Simulation summary

With PET-MAD-S 1.6 (machine-learned potential), we obtain for AuAgSn2 (P-3m1) a formation energy of 0.0 eV atom⁻¹. With GGA-PBE, we obtain for the (112̄0) NiCoSi₄ surface (R3̄m) (5.7 Å slab) (remark: doubtful: it includes the strain energy of another functional's geometry) a specific surface energy of 1.6 J m-2. Calculations on the (110) B1 zirconium carbide surface (11.6 Å slab) with r²SCAN yield a DOS within ~0.2 eV of E_F of 0.315 states/eV per atom. With DFT-LDA, we obtain for Al2Ga4P3As3 (Cm) a hole conductivity effective mass (directional harmonic mean) of 0.192 m_0. With r²SCAN+rVV10, we obtain for γ-gallium selenide (R3m) (remark: doubtful: it includes the strain energy of another functional's geometry) a formation energy of -0.7 eV atom⁻¹. In experiments on GaSe (phase not stated), the formation enthalpy is -35 kcal/mol, or -0.759 eV/atom (298 K, combustion calorimetry). With revPBE+D3(BJ), we obtain for the (11-20) surface of GaAlP2 (P3m1) (11.7 Å film) a CBM depth below vacuum of 3.9 eV. With TPSS, we obtain for Pt-site Ag (site 3 of 4) in Pt₄SiGe₃ (Pm) (dopant: Ag, 25%) a DOS within ~0.4 eV of E_F of 0.326 states/eV per atom. Calculations on the (101̄0) ZnCdMgTe₃ surface (P6₃mc) (11.6 Å slab) with GGA-PBE yield a valence band maximum below the vacuum level of 5.3 eV. Calculations on MoWO₆ (P2₁) with GGA-PBEsol yield a cell volume per atom of 14 Å^3/atom. With GFN1-xTB (tight binding), we obtain for Ge-site Sn (site 5 of 6) in Ge₆SiC (P3m1) (site fraction 1/24) a DOS within ~0.4 eV of E_F of 0.203 states/eV per atom. Calculations on Se-site I (site 5 of 5) in Zn₄CdSe₅ (Cm) (site fraction 1/15) with r²SCAN yield a length of lattice vector a of 7.048 Å, a lattice constant b of 4.070 Å, a c-axis length of 17.29 Å, an average distance from the dopant site to its 4 nearest neighbors of 2.942 Å and a relative change in volume per atom of 2.878 %. Calculations on VScSi₄ (F222) with GGA-PBEsol yield a formation energy of -0.5 eV atom⁻¹. With WC, we obtain for a neutral Ta antisite on the Nb site in NbTaLi₂O₆ (R3) (40-site supercell, all Δμ = 0 relative to the elemental phases) (remark: doubtful: it includes the strain energy of another functional's geometry) an energy of formation of -0.8 eV. Calculations on the (001) BeAu surface (P2₁3) (9.3 Å slab) with r²SCAN+D3(BJ)-ATM yield a work function φ of 4.8 eV. With MACE-MPA-0 (machine-learned potential), we obtain for TiZrSrBaO₆ (Pmm2) a Voigt–Reuss–Hill shear modulus of 71.84 GPa, a Hill-averaged Young's modulus of 181.1 GPa, a maximum phonon frequency at Γ (simulation cell) of 744.2 cm⁻¹, a Hill-averaged Poisson ratio of 0.260, a longitudinal acoustic velocity (polycrystalline average) of 6.399 km s⁻¹ and a shear sound speed (polycrystalline) of 3.643 km s⁻¹. Calculations on the (100) Cu₃Se₂ surface (P4̄2₁m) (12.8 Å slab) with GGA-PBE yield a specific surface energy of 0.9 J m-2. With r²SCAN, we obtain for a neutral O vacancy (4-fold site) in Na2SiO3 (Cm) (36-atom cell, from the pure elements) an energy of formation of 6.2 eV. Calculations on RbKMg2F6 (P4/mmm) with HSE06@PBE yield a calculated maximum gap around the Fermi energy of 9.499 eV and a calculated HOMO-LUMO energy gap ΔE_HL of 9.499 eV. With GGA-PBE, we obtain for the (100) In₂Sc₂YN₅ surface (C2/m) (9.5 Å slab) a specific surface energy of 2.0 J m-2. Calculations on the (112̄0) face of Al₂O₃ (alumina) (R3̄) (9.6 Å slab) with PBE0@PBE yield a calculated E_gap of 6.2 eV. In the lab, bulk Al2O3 (α, R-3c) shows a band gap of 8.8 eV (direct). Calculations on a sheet of MoWTaS₆ (Cm) (1-layer) with r²SCAN+D3(BJ) yield a mean nearest-neighbour distance of 2.411 Å, a z_max − z_min of the atomic positions of 3.113 Å, a length of lattice vector a of 3.240 Å and a lattice constant b of 16.82 Å. Calculations on the (112̄0) HgMgS₂ surface (R3m) (8.3 Å slab) with revPBE (remark: doubtful: it includes the strain energy of another functional's geometry) yield a specific surface energy of 0.3 J m-2. With GGA-PBEsol, we obtain for the neutral O vacancy in MnTiSr₂O₆ (Fm3̄m) (40-site supercell, all Δμ = 0 relative to the elemental phases) (remark: not the ground state) an energy of formation of 3.6 eV. Calculations on the (110) HP3-silicon disulfide surface (9.5 Å slab) with DFT-LDA yield a mean nearest-neighbour distance of 2.074 Å, a distance between the top and bottom atomic planes of the slab of 8.810 Å and a shortest interatomic distance of 1.940 Å. Calculations on the (110) CuIr surface (P4/mmm) (11.3 Å slab) with GGA-PBEsol yield a work function φ of 5.3 eV. Calculations on Cs₂Te (cesium telluride) (Pnma) with PBE0@PBE yield a calculated E_g (direct) of 3.371 eV. In the lab, Cs2Te (Pnma) shows a band gap of 3.3 eV. With MACE-MPA-0 (machine-learned potential), we obtain for Ru₂NbTi (P4/mmm) a bulk modulus B_0 of 221 GPa. Calculations on the (101̄0) 2H-aluminum phosphide surface (10.0 Å slab) with PBEsol+D3 yield a valence band maximum below the vacuum level of 5.7 eV. With GGA-PBE, we obtain for the (112̄0) SnSi₂ surface (P3̄m1) (H-terminated 8.3 Å slab) a CBM depth below vacuum of 3.5 eV. Calculations on the (100) Ga₃Ta₂ surface (P4/m) (9.5 Å slab) with r²SCAN (remark: doubtful: it includes the strain energy of another functional's geometry) yield a specific surface energy of 1.9 J m-2. Calculations on SnLa₂ (P6₃/mmc) with r²SCAN yield a formation energy of -0.7 eV atom⁻¹. With GGA-PBE, we obtain for W-site Nb in WSBr (F4̄3m) (site fraction 1/8) (remark: doubtful) a total magnetization of the cell of 1 μB and a maximum spin magnetic moment on a single atom of 0.196 μB.